{"formula": "gas-phase ion-pair dissociation e⁻ + CoO(OH) → Co(OH)⁺ + O⁻ + e⁻", "xc": "PBE0-D3(BJ)//ωB97X-D3(BJ)", "remark": "not checked against measurements", "thermochemical threshold Eth(0 K) [eV]": 10.94}
{"formula": "amorphous HfO2 with 6.7 OH per nm²", "case": "reaction Hf(NMe2)4 → HfC8H24N4(H)* (in which the surface's O-H bond parts, with what it took from the surface in brackets; Hf(NMe2)4 = tetrakis(dimethylamido)hafnium) at a full inhibitor layer of acetylacetone (enol) (bound by Hacac + OH* → C5H7O2* + H2O; 3.3 per nm²), less one molecule per cell,, 1.19 nm² cell, gas at 10 Pa", "xc": "transition-state theory on r2SCAN+rVV10", "remark": "not checked against measurements; from a constrained structure, not a true saddle; one patch of a glass that a learned potential made; the top may be a constrained point on the way into the layer; with estimated vibrations", "Arrhenius parameter Ea for the rate constant from the adsorbed state at 250 °C [eV]": 0.40, "log10 of the pre-exponential factor for the reaction from the adsorbed state in s⁻¹ at 250 °C": 8.8, "log10 k_fwd (k_fwd in s⁻¹, adsorbed reactant) at 250 °C": 5.0, "log10 of the rate constant of the reverse reaction in s⁻¹ at 250 °C": 11.4, "log10 of the forward rate per site in s⁻¹ at 250 °C, ignoring the reverse reaction": -3.8}
{"formula": "third intermediate in the aqueous cleavage of the Ge-Ge bond of Ge(SiH3)2(OH)-GeH3 (a cluster model of SiGe) by water", "case": "3 further explicit waters, in pure water, associative path; at this point: with the bond broken and a new group on the center", "xc": "B3LYP-D4/C-PCM", "Ge-Ge bond distance (bond to the leaving group) [Å]": 4.192}
{"formula": "aqueous cleavage of the Si-H bond of Si(OSiH3)3-H (a cluster model of silicon's native oxide) by HF with H3O⁺", "case": "3 further explicit waters, etchant at 1 mol/L, its parts already together, associative path", "xc": "ωB97M-V/SMD//B3LYP-D4", "remark": "this method missed its lab check", "reactant complex (RC) electronic energy relative to infinitely separated reactants [kJ mol⁻¹]": -32.3, "electronic energy of the first transition state (Si–F bond formation with 2 hydrogen transfers) with respect to the isolated reactants [kJ mol⁻¹]": -2.3, "electronic energy of the intermediate (IM, adduct) relative to the separated-reactant asymptote [kJ mol⁻¹]": -14.1, "ΔEel(TS2, Si–H cleavage + H transfer) vs. separated reactants [kJ mol⁻¹]": 24.4, "electronic energy change from the isolated reactants to the product complex [kJ mol⁻¹]": -117.0}
{"formula": "gas-phase ion-pair formation e⁻ + Si(O)MeCl → SiMeCl⁺ + O⁻ + e⁻", "xc": "ωB97M-V//ωB97X-D3(BJ)", "remark": "not checked against measurements", "thermochemical threshold Eth(0 K) [eV]": 13.15}
{"formula": "MFM capacitor at 0 V (ferroelectric: tetragonal P4mm BaTiO₃ (001), both electrodes: Pt (001))", "case": "17 cation planes thick, ending in TiO2, at -3% biaxial strain, fcc Pt strained to fit the film, abrupt single-domain model, planes counted from the interface that the polarization points away from", "xc": "r2SCAN+rVV10", "remark": "not checked against measurements", "layer-averaged cation Bader charge (cation layer 7) [e]": 2.27, "layer-averaged cation Bader charge (cation layer 8) [e]": 1.56, "layer-averaged cation Bader charge (cation layer 9) [e]": 2.27, "layer-averaged cation Bader charge (cation layer 10) [e]": 1.56, "layer-averaged cation Bader charge (cation layer 11) [e]": 2.27, "layer-averaged cation Bader charge (cation layer 12) [e]": 1.56}
{"formula": "gas-phase ion-pair formation e⁻ + RuCp(allyl)(CO) → RuCp(CO)⁺ + allyl⁻ + e⁻", "xc": "B2GP-PLYP-D3(BJ)//ωB97X-D3(BJ)", "remark": "not checked against measurements", "thermochemical threshold Eth(0 K) [eV]": 9.86}
{"formula": "the reaction Ru(C6H6)* + O* → Ru(cyclo[CCHCHCHCHCH])* + OH* on Ru(10-11)", "xc": "optB88-vdW//rev-vdW-DF2", "remark": "the same calculation in rev-vdW-DF2 missed its lab check", "E_act vs. separately adsorbed reactants [eV]": 1.58}
{"formula": "KCu₄Sb₂", "sg": "R3̄m", "case": "r2SCAN structure", "xc": "PBEsol + Boltzmann transport with a constant relaxation time", "remark": "the same calculation in r2SCAN missed its lab check on Hall coefficients for a constant mean free path; the mean Hall coefficient's sign depends on the scattering that is assumed; so anisotropic that a polycrystal's value can lie far from the mean; numerically unsure, as it hardly conducts in one direction", "295 K ordinary Hall coeff. (low field, B along a, − for electrons, + for holes) [×10⁻¹⁰ m³/C]": -4.62, "RH (ordinary, B → 0, B ∥ c, T = 295 K, negative if electron-like) [×10⁻¹⁰ m³/C]": 3.72, "low-field ordinary Hall constant at 295 K, averaged over field directions (positive if hole-like) [×10⁻¹⁰ m³/C]": -1.84}
{"formula": "Al", "sg": "Fm-3m", "case": "O-O pair (interstitial O), 108-site supercell, 2.34 Å apart, sharing 2 host neighbours, each O beside 4 Al", "xc": "r2SCAN", "remark": "not checked against measurements", "binding energy (positive for attraction) [eV]": 0.104}
{"formula": "monoclinic (P21/c) Hf0.5Zr0.5O2 with Pb on 3.12% of the cation sites and compensating vacancies on 1.56% of the O sites", "case": "stress-free, one quasi-random Zr16Hf15PbO63 cell", "xc": "r2SCAN+rVV10", "effective coordination number (ECN) of O": 3.4, "mean bond length around O [Å]": 2.135}
{"formula": "clean wurtzite ZnO(101̄0) surface", "case": "ligand transfer O* + CCl4 → O-CCl3* + Cl*, which hands Cl to a top Zn atom (originally bonded to 3 O), 1.34 nm² cell", "xc": "r2SCAN+rVV10", "remark": "not checked against measurements; other bonds change too", "backward reaction barrier [eV]": 3.43}
{"formula": "La-doped wurtzite AlN (16.7% of cations replaced), dopants in full columns along [0001]", "case": "stress-free, Al40La8N48 cell", "xc": "PBEsol", "remark": "the same calculation in r2SCAN+rVV10 missed its lab check", "kt² [%]": 2.6}
{"formula": "gas-phase ion-pair dissociation e⁻ + CF₃COF → CF₃CO⁺ + F⁻ + e⁻", "case": "parent molecule: trifluoroacetyl fluoride", "xc": "PBE0-D3(BJ)//ωB97X-D3(BJ)", "remark": "not checked against measurements", "thermochemical threshold Eth(0 K) [eV]": 10.53}
{"formula": "post-reaction complex in the gas-phase reaction of MoOF₄ with SiH(OSiH₃)₃ to give MoH(O)F₃ and SiF(OSiH₃)₃", "case": "singlet; second reactant: a molecular model of a hydride; surface modeled: silica", "xc": "ωB97X-D3(BJ)", "entropy difference ΔS vs. free reactants (298 K, 1 bar) [J/(mol K)]": -155.1, "Hirshfeld partial charge summed over the first reactant's atoms [e]": -0.09}
{"formula": "methylated amorphous SiO2 (a model of SiOCH), with 2.8 Si-CH3 and 1.4 OH per nm²", "case": "reaction O-H* + SiH3Cl → O-SiH3* + HCl, 1.45 nm² cell, gas at 10 Pa", "xc": "transition-state theory on optB88-vdW//r2SCAN+rVV10", "remark": "r2SCAN+rVV10 missed its lab check on sticking probabilities; one patch of a glass that a learned potential made; the slab may have a lower form", "log10 of the site-normalised net rate (s⁻¹) at 150 °C, parallel reactions not considered": -7.0, "log10 of the site-normalised net rate (s⁻¹) at 250 °C, parallel reactions not considered": -5.6, "log10 of the site-normalised net rate (s⁻¹) at 350 °C, parallel reactions not considered": -4.6, "log10 of the site-normalised net rate (s⁻¹) at 450 °C, parallel reactions not considered": -3.8}